First-principles data

gaseous GeH2(NH2)⁻ (singlet, anion of: amidodihydridogermanium) was studied in ωB97X-D3(BJ), where its net Hirshfeld charge on the Ge atom equals -0.31 e, its lowest partial atomic charge (Hirshfeld) on a lone hydrogen attached to the central germanium equals -0.19 e, its maximum Hirshfeld charge q of an individual terminal H on the central Ge atom equals -0.17 e and its Hirshfeld partial charge on the amido ligand equals -0.33 e.